Computed values

La-doped tetragonal (P42/nmc) Hf0.5Zr0.5O2 with La on 6.25% of cation sites and compensating vacancies on 1.56% of O sites, Hf15Zr15La2O63 SQS supercell, one configuration, matched to the polar phase's (111) plane at +3% biaxial strain, own lowest-energy orientation
functional: HSE06 on r2SCAN+rVV10 geometries
remark: not checked against measurements; the tetragonal cell is distorted, and is tetragonal only on average
calculated E_gap (counting any defect levels): 5.5 eV